Calculated properties

Q: What does DFT (PBEsol) give for trigonal Ti<sub>3</sub>TaC<sub>2</sub>N<sub>2</sub> in P3m1?
A: The elastic stiffness constant C<sub>33</sub> is 631.1 GPa, the elastic stiffness constant C<sub>44</sub> is 130.6 GPa, the VRH Poisson's ratio is 0.244, the v<sub>L</sub> (polycrystal) is 8.106 km/s, the polycrystalline transverse sound velocity is 4.716 km/s and the Debye temperature Θ<sub>D</sub> from the average sound velocity is 714.3 K.

Task: estimate the rVV10 result for monoclinic Bi<sub>3</sub>GaSeTe<sub>5</sub> in Pm.
Answer: volume 33.6 Å3/atom

Q: What does r2SCAN meta-GGA give for monoclinic GaAl<sub>2</sub>PO<sub>7</sub> in Cm?
A: The average electron effective mass is 0.43 m_0.

Task: estimate the DFT (PBEsol) result for monoclinic CaSb<sub>2</sub>O<sub>6</sub> in C2/m.
Answer: direction-averaged optical dielectric constant 3.854 and static refractive index n(0) averaged over directions 1.963

Q: What does DFT (PBEsol) give for tetragonal Hf<sub>2</sub>Si<sub>2</sub>TeSe in P4mm (remark: without LO-TO splitting)?
A: The highest-frequency Γ mode without LO–TO splitting is 328 1/cm.

Task: estimate the HSE06 hybrid DFT result for trigonal HgCd<sub>3</sub>STe<sub>3</sub> in P3m1.
Answer: volume 32.8 Å3/atom

Task: estimate the HSE06 hybrid DFT result for tetragonal Mg-Y-Sc compound Mg<sub>2</sub>Y<sub>3</sub>Sc in P4/mmm (uniaxial ε_[100] = +3%, ε<sub>⊥</sub> = 0).
Answer: DOS within ~0.2 eV of E<sub>F</sub> 0.997 states/eV per atom

Q: What does DFT (PBEsol) give for monoclinic Hf-Nb compound HfNb<sub>4</sub> in C2/m?
A: The volume is 18.2 Å3/atom.

Task: estimate the r2SCAN+rVV10 result for tetragonal CuYOSe in P4/nmm.
Answer: volume 16.1 Å3/atom

Q: What does HSE06 hybrid DFT give for orthorhombic La-Cu compound La<sub>2</sub>Cu in Pnnm (remark: doubtful: it relaxed to a cell whose proportions differ from the given one's by over 8%)?
A: The heat of formation is 0.08 eV per atom.

Q: What does MACE-MPA-0 (machine-learned potential) give for rhombohedral HgAsP in R3m (remark: doubtful: it relaxed to a cell whose proportions differ from the given one's by over 8%)?
A: The bulk modulus K is 24 GPa.

Task: estimate the r2SCAN meta-GGA result for Bi2CaBaO4I2 in Amm2 (remark: doubtful: two programs disagree under PBEsol).
Answer: direction-averaged hole mass m<sub>h</sub> (harmonic mean) 0.946 m_0